{"formula": "a bilayer of α-In2Se3-type In2S3 (fourfold side down) on α-In2Se3-type In2S3 (fourfold side up) in AcBbA BcCaB stacking", "case": "at -4% biaxial strain, sites lettered from the bottom, anions in capitals", "xc": "rev-vdW-DF2 with spin-orbit coupling", "remark": "not checked against measurements; a layer's own planes slip at some shifts, so it may keep its form only by symmetry", "valence band maximum at the Γ point with respect to the top-surface vacuum level [eV]": -6.901, "VBM weight on layer 1 from the bottom [%]": 0.00, "VBM weight on layer 2 from the bottom [%]": 100, "conduction band edge at Γ with respect to the vacuum level above the slab [eV]": -6.054, "layer 1 contribution to the CBM (layers counted from the bottom) [%]": 50, "layer 2 contribution to the CBM (layers counted from the bottom) [%]": 50}
{"formula": "Si-on-Hf substitutional defect near the amorphous HfO2/amorphous In3GaZn2O8 heterointerface", "case": "0.2 Å into the amorphous In3GaZn2O8 from interface 1, at a site bonded to 6 O, Fermi level at the VBM of amorphous In3GaZn2O8, against Si and hcp Hf", "xc": "HSE06 hybrid DFT", "remark": "one site in one model; a hybrid's energy for a metal is a doubtful reference; not checked against measurements", "formation energy of the defect with charge q = +1 [eV]": 2.21}
{"formula": "one Cd atom on free-standing pristine monolayer 1T-HfS2", "xc": "RPBE on r2SCAN+rVV10 geometries", "remark": "the same calculation in r2SCAN+rVV10 missed its lab check; may not be converged", "saddle-point energy for permeation relative to the free atom [eV]": 5.19}
{"formula": "Ge(100)-(2×1), OH + H on every dimer, non-alternating (all OH on the same side of the dimer row)", "case": "reaction O-H* + TiCl4 → O-TiCl3* + HCl (first ligand exchange), 1.28 nm² cell", "xc": "HSE06-D3(BJ)//r2SCAN+rVV10 with a ωB97M-V cluster correction", "remark": "r2SCAN+rVV10 missed its lab check on barriers", "transition-state energy relative to the adsorbed state [eV]": 0.81, "TS energy vs. separated reactants [eV]": -0.52, "Ea,rev (from adsorbed products) [eV]": 0.50, "energetic span δE, max(Ej − Ei) with state j after state i, desorption included [eV]": 0.81}
{"formula": "hexagonal GaN", "case": "Ga-site Mn adjacent to Ga-site Al, charge 0, spin 2, about Cs symmetry, nucleus: Ga with 4 N at 1.95 Å, 3.18 Å from the atom with the most spin, mean of 2 alike", "xc": "DD-PBE0 on HSE06 geometries", "remark": "the sign means little, as η is near 1", "⁶⁹Ga quadrupolar coupling constant CQ [MHz]": -2.00}
{"formula": "amorphous phase of GeSe2", "case": "one Cl2 molecule, at one cell's lowest site, centred 2.97 Å from the nearest atom of the undisturbed glass, closest contact Cl to Se 2.90 Å, at rest", "xc": "r2SCAN+rVV10", "remark": "a learned potential made the glass; for the intact gas, which may also react with the glass", "QTAIM charge of the molecule [e]": -0.21, "bond length of the molecule [angstrom]": 2.068, "max. atomic displ. (host atoms) [angstrom]": 0.42, "ΔE_strain of the amorphous host [eV]": 0.21}
{"formula": "reaction Ta(CH3)3Cl2(g) + 35/4 SiH2Cl2(g) → TaSi2(s) + 15/4 SiCl4(g) + 3 SiH3CH3(g) + 2 H2(g) + 9/2 HCl(g)", "xc": "ωB97M-V with measured sublimation enthalpies and rev-vdW-DF2's formation energy of the solid", "remark": "this method missed its lab check", "reaction enthalpy at 298 K [eV]": -0.33}
{"formula": "Ag", "sg": "Fm-3m", "case": "W on Ag's site", "xc": "optB86b-vdW on r2SCAN geometries", "remark": "not checked against measurements", "dissolution energy of W, referenced to bulk W [eV]": 3.33}
{"formula": "a-Ga-Zn-O (cation ratio Ga:Zn = 5:1)", "case": "Ga atom (bonded to 5 O; 3.67 Å from the defect) at an O vacancy holding one H (charge +1; as H on metal; the missing O was bonded to 3 Ga; nearest metals Ga at 1.6 Å, Ga at 1.9 Å, Ga at 2.3 Å, Ga at 3.2 Å and Ga at 3.6 Å)", "xc": "LAK on r2SCAN geometries", "remark": "such values missed their lab check; a learned potential made the glass; includes a lasting rearrangement of the glass", "⁷¹Ga quadrupolar coupling constant C_Q [MHz]": 13.7}
{"formula": "ZrSiO4", "sg": "I4_1/amd, no. 141", "case": "O-vacancy-assisted migration of O-site Cl, path: the lowest for long-range travel, charge +1", "xc": "DD-r2SCAN", "remark": "not checked against measurements", "ΔP_min, lowest principal value of the transition-state elastic dipole tensor less the orientational average of the ground-state one (P > 0 for expansion) [eV]": -13.3, "middle eigenvalue of ΔP = P_saddle − ⟨P_ground state⟩, with ⟨ ⟩ the average over orientations (positive for lattice expansion) [eV]": -4.0, "maximum eigenvalue of the elastic dipole difference P_saddle − ⟨Pgs⟩, with ⟨ ⟩ the average over orientations (positive = expansive) [eV]": 14.1}
{"formula": "TiI4* + SiI3* → TiI3* + SiI4* on Ti5Si3(0001) (Si/Ti termination)", "xc": "optB88-vdW//rev-vdW-DF2", "remark": "this method puts whole depositions too far uphill; the program warned about an electronic state", "energy change of the surface reaction, each species adsorbed on its own [eV]": 1.22}
{"formula": "Mo", "sg": "Im-3m, no. 229", "case": "Ni on Mo's site at the ⟨100⟩ edge dislocation, Burgers vector ⟨100⟩, line along ⟨011⟩, glide plane (011), one defect per 8.9 Å of line", "xc": "RPBE on PBEsol geometries", "remark": "the same calculation in r2SCAN missed its lab check in other metals", "dislocation binding energy Eb (Eb > 0 means attraction) [eV]": 1.86}
{"formula": "Ruddlesden–Popper (RP) compound Ca3Ti2O7", "case": "(001) film at 0% biaxial strain, space group Cmc21, the ideal Ruddlesden-Popper cell's axes a ≤ b", "xc": "DFT (PBEsol)", "remark": "the same calculation in r2SCAN+rVV10 missed its lab check; the cell is polar, so this may be a frozen ferroelectric's response; r2SCAN+rVV10 missed a lab check of how strain shifts anatase's soft mode", "a-axis soft-mode contribution normalized to the a-axis ionic dielectric constant": 0.60, "relative contribution of the soft mode to the lattice dielectric constant along b": 0.60}
{"formula": "amorphous phase of MgSiO3", "case": "one triplet O2 molecule, at one cell's lowest site, centred 2.6 Å from the nearest atom of the undisturbed glass, closest contact O to Mg 2.31 Å", "xc": "r2SCAN+rVV10", "remark": "not checked against measurements; a learned potential made the glass; bonds of the glass change; the search can miss sites where the gas takes an electron or reacts", "incorporation energy E_inc (free-gas reference, negative means bound) [eV]": -0.01, "zero-point energy correction to the solution energy [eV]": 0.05}
{"formula": "amorphous HfOF2", "case": "reaction Hf* + F* + HCOOH(g) → Hf(HCOO)* + HF(g) at a top Hf atom (originally bonded to 6 F), 1.39 nm² cell", "xc": "HSE06-D3(BJ)//r2SCAN+rVV10", "remark": "not checked against measurements; one site of one small amorphous model", "reaction energy of ligand uptake [eV]": -0.33}
{"formula": "wurtzite-structure GaN containing 8.33 at.% magnesium and 8.33 at.% tin relative to total cations", "case": "stress-free, one quasi-random Ga40Mg4Sn4N48 cell, lowest unconstrained path found for polarization reversal in 48 formula units", "xc": "DFT (PBEsol)", "remark": "not checked against measurements", "activation barrier for ferroelectric switching [meV per formula unit]": 104.3}
{"formula": "interstitial Rh in amorphous Si2N2O", "case": "charge 0, mean over cells' lowest sites", "xc": "r2SCAN meta-GGA", "remark": "not checked against measurements; a learned potential made the glass; the guest binds to a flaw of the glass in some cells", "heat of solution relative to bulk Rh [eV]": 1.90, "E_sol (ref. free Rh atom) [eV]": -3.51}
{"formula": "(101) face of α-cristobalite (SiO2) bearing 4.9 single silanols (≡Si–OH) per square nanometre", "case": "reaction O-ZnMe* + NH3 → O-Zn(NH2)* + CH4 (co-reactant's ligand exchange; following O-H* + ZnMe2 → O-ZnMe* + CH4; the grafted Zn is bonded to one O of the surface), 1.63 nm² cell", "xc": "HSE06-D3(BJ)//r2SCAN+rVV10", "calculated thin-slab band gap including surface states before the reaction [eV]": 6.36, "highest occupied orbital energy E_HOMO of the unreacted slab (vacuum level at zero) [eV]": -7.76, "energy of the slab's lowest unoccupied state relative to the vacuum level before reaction [eV]": -1.40, "calculated electronic gap of the thin slab model with its surface states following the reaction and release of any volatile product [eV]": 5.33, "position of the slab's highest filled level on the vacuum scale following the reaction and release of any volatile product [eV]": -6.81, "lowest unoccupied orbital energy of the slab on the vacuum scale after the step, once any gaseous product has left [eV]": -1.48}
{"formula": "NH2- and NH-covered beta-phase Si3N4(0001) (6.0 and 6.0 per nm², respectively)", "case": "C atom (in a molecule with no bond to the surface; bonded to 2 H, N and C; one of 4 alike) of intact adsorbed SiH2(NEt2)2, coverage 0.67 per nm²", "xc": "PBEsol ΔSCF on r2SCAN+rVV10 geometries", "remark": "not checked against measurements", "C 1s binding energy shift relative to the C bonded to 2 H, N and C in SiH2(NEt2)2 vapor [eV]": -1.17}
{"formula": "dissociation step Ru(CO)4(ad) → Ru(CO)3(ad) + CO(ad) on Ru(0001) precovered with 3.9 × 10¹⁴ CO/cm²", "case": "1.02 nm² cell", "xc": "harmonic transition-state theory on RPBE//rev-vdW-DF2", "remark": "a ligand is bound by another atom than usual; an adsorbed state may be short-lived; the barrier may be far too high, as the top wasn't joined to the reactant; no saddle, as the path falls straight to the products; may be too fast, as any rise to the separated fragments isn't counted", "log10 of the forward rate constant in s⁻¹ at 200 °C": 13.0, "log10 of the forward rate constant in s⁻¹ at 300 °C": 13.1, "log10 of the forward rate constant in s⁻¹ at 400 °C": 13.1}
{"formula": "Ti at the coincidence interface of Ru(0001) with two sheets of graphene", "case": "most stable site, one solute atom per 0.82 nm², matched at 13:16 surface cells, rotated by 13.9°, graphene strained by -1% and -1%", "xc": "r2SCAN+rVV10", "remark": "an idealized interface, with no sites tried inside the graphene", "distance between the titanium solute and its closest carbon neighbor [angstrom]": 2.40, "distance between the titanium solute and its closest ruthenium neighbor [angstrom]": 2.69, "QTAIM charge of the Ti solute [e]": 1.43, "Hirshfeld-projected local moment on the Ti impurity atom [μ_B]": 0.00, "volume of the Voronoi polyhedron around the Ti solute [Å³]": 14.1}
{"formula": "substitutional F at the O site in a-InGaZnO with In:Ga:Zn = 1:3:6", "case": "at an O site originally bonded to Ga at 1.93 Å, Zn at 1.96 Å, Zn at 1.99 Å, Zn at 2.05 Å", "xc": "HSE06 hybrid DFT", "remark": "a learned potential made the glass; not checked against measurements; one site in one model; includes a lasting rearrangement of the glass", "reaction energy Er for occupying the vacant O site from ½F2 (charge state going from 0 to +1, electron chemical potential at the CBM, negative if downhill) [eV]": -4.85, "reaction energy Er for occupying the vacant O site from ½F2 (charge state going from +2 to +1, electron chemical potential at the CBM, negative if downhill) [eV]": -4.64}
{"formula": "SiC", "sg": "F-43m, no. 216", "case": "Be on Si's site at the Si core of the Lomer edge dislocation, Burgers vector 1/2⟨110⟩, line along ⟨110⟩, glide plane (001), core structure: 5/7 ring, one defect per 12.3 Å of line", "xc": "r2SCAN meta-GGA", "remark": "this method missed its lab check in Si; may be much too strong, as the cell's other dislocations add to the shear; the crystal between the cell's cores is strongly sheared", "Eb to the dislocation (Eb > 0 attractive), EF − E_VBM = 0.34 eV [eV]": 1.88, "Eb to the dislocation (Eb > 0 attractive), EF − E_VBM = 1.66 eV [eV]": 0.82}
{"formula": "Si(100)-2×1 with the dangling bond of every dimer atom saturated by one F", "case": "etch step (*Si)2(*SiF)SnF + F2(g) → (*Si)(*SiF)SnF2 + *SiF (F2 breaking the Sn-Si back bond; Sn in place of the reacting Si atom), 1.18 nm² cell", "xc": "HSE06-D3(BJ)//r2SCAN+rVV10", "remark": "not checked against measurements", "product energy relative to the separated reactants [eV]": -6.10}
{"formula": "ZB GaAs", "case": "As-site Sn, charge 0, spin 1/2, about C1 symmetry, nucleus: As with 4 Ga at 2.45 to 2.47 Å, 4.05 Å from the atom with the most spin", "xc": "HSE06 hybrid DFT", "remark": "probably depends on the cell's size; sensitive to the k-mesh; the isotropic part lacks core polarization; in a test radical the isotropic part was over 25% off the all-electron value", "⁷⁵As isotropic hyperfine coupling constant a_iso [MHz]": 15.1, "⁷⁵As anisotropic HFCC (A∥ − A_iso)/2 [MHz]": 21.7}
{"formula": "a Si vacancy with added 4 H near the interface of SiO2 on Si0.75Ge0.25(001) strained to Si", "case": "3.5 Å into the Si0.75Ge0.25 from interface 1", "xc": "HSE06 hybrid DFT", "remark": "one site in one model", "total spin moment in charge state 0 [μ_B]": 0.00}
{"formula": "amorphous phase of In-Ga-Zn-O with 2:3:1 cation stoichiometry", "case": "O atom (bonded to 2 In and 2 Ga at 1.87 to 2.41 Å), defect-free, quenched sample 5", "xc": "r2SCAN with semicore states", "remark": "such values missed their lab check; a learned potential made the glass; the sign means little, as η is near 1", "¹⁷O QCC (C_Q) [MHz]": 2.70}
{"formula": "sapphire (Al2O3)", "case": "Al-site Au, charge -1, spin 1/2, about C1 symmetry, nucleus: O with 3 Al at 1.78 to 1.90 Å and 1 Au at 2.42 Å, 2.42 Å from the atom with the most spin", "xc": "HSE06 hybrid DFT", "oxygen-17 hyperfine interaction tensor eigenvalue closest to zero [MHz]": 6.35, "¹⁷O A-tensor eigenvalue of intermediate magnitude [MHz]": 6.38, "principal component of A(¹⁷O) with the largest absolute value [MHz]": 8.11, "core correction A1c to the ¹⁷O Fermi-contact hyperfine coupling [MHz]": -0.86}
{"formula": "the aqueous oxidation of the Si-Si bond of SiH(OH)-Si on an edge of a ten-atom cage cut from silicon and capped with H, as on a (100) face (a cluster model of silicon) by H2O2 with F⁻", "case": "3 further explicit waters, etchant at 1 mol/L, its parts already together, multistep oxidation", "xc": "r2SCAN-D4/SMD//B3LYP-D4", "remark": "this method missed its lab check; the change with temperature is unreliable", "log₁₀(k_TST/s⁻¹) per bond (80 °C, [preassociated etchant] = 1 M)": 3.8}
{"formula": "HfZrO4", "sg": "Pc, no. 7", "case": "Zr-site La adjacent to Zr-site Al, polar orthorhombic phase, Hf and Zr in alternate (001) planes, charge -1, spin 1/2, about C1 symmetry", "xc": "r2SCAN on HSE06 geometries", "remark": "this charge is never the stable one", "spin population summed over all Al atoms [electrons]": -0.01, "spin population summed over all Hf atoms [electrons]": -0.01, "spin population summed over all La atoms [electrons]": 0.02, "spin population summed over all O atoms [electrons]": 1.00, "spin population summed over all Zr atoms [electrons]": -0.01}
{"formula": "acid dissociation [WO2(C2H4O2)2(OH)2] ⇌ [WO2(C2H3O2)2(OH)(H2O)]⁻ + H⁺ in water", "case": "ligand, in any protonation state: acetate", "xc": "ωB97M-V/SMD//B3LYP-D4 with 12 explicit outer waters plus a DLPNO-CCSD(T) correction found without them", "remark": "the same calculation in ωB97M-V/SMD missed its lab check; the method's mean absolute error on like measurements is 1.9 log units", "ionisation constant pKa at 25 °C": -1.2}
{"formula": "reaction Ni(tmeda)Cl2* → NiCl2* + tmeda* on Al/Ni-terminated NiAl(110) precovered with 21.9 Ni per nm²", "case": "1.64 nm² cell, tmeda: tetramethylethylenediamine", "xc": "harmonic transition-state theory on optB88-vdW//rev-vdW-DF2", "remark": "the same calculation in rev-vdW-DF2 missed its lab check on clean surfaces' barriers; the program warned about an electronic state; an adsorbed state may be short-lived; the path may rise further; only an estimate, as no saddle converged; may be too fast, as any rise to the separated fragments isn't counted", "log10 of the forward rate constant in s⁻¹ at 200 °C": 12.8, "log10 of the forward rate constant in s⁻¹ at 300 °C": 12.9, "log10 of the forward rate constant in s⁻¹ at 400 °C": 12.9}